Calculated properties

the reaction COOH* → CO2* + H* on Ru(0001) precovered with 11.8 O per nm², 1.02 nm² cell by rev-vdW-DF2 (remark: this method missed its lab check on clean surfaces' barriers) => activation barrier from the adsorbed reactant 1.42 eV, reverse activation barrier from the separately adsorbed products 1.62 eV
the reaction SiHI2* → SiHI* + I* on Mo(111) by rev-vdW-DF2 (remark: this method missed its lab check; the saddle is mainly another motion than the bond's breaking; a reactant or product has no intact minimum; further bonds break past the saddle) => activation barrier from the adsorbed reactant 0.03 eV